MgSe2Zn in No. 156, uniaxial strain ε = +1.5% along [0001] by HSE06@PBE => computed smallest direct gap 2.612 eV